Zr5RhSb3 in P63/mcm by DFT-r2SCAN -> ratio of the density of states at the Fermi level to its mean on the fuller side 1.22, mean density of states on the fuller side 0.71 per eV per atom
W in Im-3m by DFT-r2SCAN -> ratio of the density of states at the Fermi level to its mean on the fuller side 0.58, mean density of states on the fuller side 0.65 per eV per atom